DFT results

| Crystal | Space group | Functional | Hill shear modulus [GPa] | VRH Young's modulus [GPa] | Elastic constant C11 [GPa] | Elastic constant C12 [GPa] | Elastic constant C13 [GPa] | Elastic constant C33 [GPa] |
|---|---|---|---|---|---|---|---|---|
| Li₂TaSbO₆ | R3 | PET-OMat-S (machine-learned potential) | 106.8 | 255.7 | 257.5 | 44.36 | 97.33 | 286.1 |